DFT results

compound & system & method & remark & ΔE$_{seg}$ of Y from the middle of the slab (favorable if < 0) [eV per Y] \\
\hline
isolated slab with 6 metal-atom layers built from bulk ferroelectric Pca21 ZrO$_{2}$ in the (111) orientation & c as the polar axis, (1×2) cell, adsorbates: 2 OH⁻ (positive face) and 2 H⁺ (negative face), defects per 92 Å² cell: 2 Y_Zr and 1 V_O, dopant site: outermost cation layer at the negative polar face & LDA on r2SCAN+rVV10 geometries & the same calculation in r2SCAN+rVV10 missed its lab check; includes a lasting rearrangement of the host & -0.975 \\